DFT results

SbSeTh (P4/nmm) by r2SCAN+rVV10 => magnitude of the Sb quadrupole coupling constant 354 MHz, max. NQR freq. (Sb) 106 MHz, principal EFG component Vzz at the Se site -6.16 ×10²¹ V/m², asymmetry parameter of the electric field gradient at Se 0.00
CsO8PdS2 (C2/m) by DFT (r2SCAN) => me* (DOS) 4.4 m_e, conduction band effective density of states Nc at 300 K 2.3e+20 cm⁻³, gap to the next-higher conduction band in the same spin channel 0.46 eV, hole effective mass mh* 9.5 m_e, density of states effective mass of holes 8.6 m_e, effective density of states at the valence band edge at 300 K 6.3e+20 cm⁻³
KRbS3Sn (P-1) by r2SCAN+rVV10 => cell volume per atom 30.7 Å3/atom
ordered Rb0.5K0.5OsO4 (I-4m2) by DFT (r2SCAN) => conduction-band effective mass 14.00 m_e
Al3Mn (P42/mnm) by DFT (r2SCAN) => Drude plasma energy ħΩ_p 0.94 eV, square root of the mean-square Fermi velocity 2.25 ×10⁵ m/s, ρλ 139 ×10⁻¹⁶ Ω m², lowest free-carrier plasma energy 0.92 eV, highest plasma frequency ωp in any direction 0.99 eV, ρ0λ along the best axis 139 ×10⁻¹⁶ Ω m²
NbCoRhCu (F-43m) by DFT (r2SCAN) => computed bandgap 0.00 eV
La11Co4Ge6 (C2/m) by DFT (r2SCAN) => enthalpy of formation -0.64 eV/atom
ordered Mg0.5Zn0.5Ag (P4/mmm) by DFT (r2SCAN) => principal EFG component Vzz at the Mg site -0.30 ×10²¹ V/m², asymmetry parameter of the electric field gradient at Mg 0.00, magnitude of the Mg quadrupole coupling constant 1.43 MHz, max. NQR freq. (Mg) 0.430 MHz, principal EFG component Vzz at the Ag site 2.31 ×10²¹ V/m², asymmetry parameter of the electric field gradient at Ag 0.97